DFT results

CsSCN [Pnma] | DFT (r2SCAN) | crystal density 2.97 g/cm3 | E_hull (compound itself excluded from the hull) 7 meV per atom | cohesive energy 4.57 eV atom⁻¹ [measured: density 2.98 g/cm³ (orthorhombic)]
AlMg2SbN4 [Pmn21] | hybrid DFT (HSE06) | ΔH_f -0.7 eV atom⁻¹
ZnRh5Zr2B2 [P4/mbm] | DFT (r2SCAN) | computed energy gap 0.0 eV
MoMn2B4 [Immm], (112) surface | DFT (r2SCAN) (remark: on (112), nearest to B and Mn) | H2 dissociation barrier relative to the adsorbed molecule at the r2SCAN level 0.37 eV | r2SCAN H2(g) dissociative chemisorption barrier 0.244 eV | DFT-r2SCAN transition-state energy for bond cleavage in H2 0.24 eV